DFT results

Q: What does rev-vdW-DF2//r2SCAN+rVV10 give for MoO2Cl2 adsorbed on a full inhibitor layer of hexamethyldisilazane (bound by SiMe3(NHSiMe3) → Si2C6H18N* + ½ H2; 1.7 per nm²), less one molecule per cell, on bare TiN(100) (1.78 nm² cell) (remark: not checked against measurements; its electronic state is in doubt)?
A: The molecular adsorption energy (negative if bound) is -4.32 eV.

Q: What does HSE06-D3(BJ)//r2SCAN+rVV10 give for bis(cyclopentadienyl)dimethylhafnium adsorbed on a full inhibitor layer of bis(dimethylamino)dimethylsilane (bound by SiMe2(NMe2)2 + H* → SiC4H12N* + C2H7N; 1.7 per nm²), less one molecule per cell, on amorphous HfO2 with 6.7 OH/nm² (in-plane cell area 1.19 nm²) (remark: not checked against measurements; one patch of a glass that a learned potential made)?
A: The molecular adsorption energy (negative if bound) is -1.44 eV.

Task: estimate the optB88-vdW//r2SCAN+rVV10 result for TiCl4 adsorbed on a full inhibitor layer of acetic acid (bound by AcOH + OH* → C2H3O2* + H2O; 3.4 per nm²) on amorphous SiO2 with 4.1 OH/nm² (in-plane cell area 1.45 nm²) (remark: not checked against measurements; one patch of a glass that a learned potential made; the slab has a lower form).
Answer: molecular adsorption energy (negative if bound) -0.88 eV

Q: What does r2SCAN+rVV10 give for tricarbonyl(2,3-dimethylbutadiene)ruthenium adsorbed on a full inhibitor layer of pyridine (bound by pyridine → C5H4N* + ½ H2; 4.7 per nm²), less one molecule per cell, on bare Cu(111) (1.48 nm² cell) (remark: not checked against measurements)?
A: The molecular adsorption energy (negative if bound) is -0.92 eV.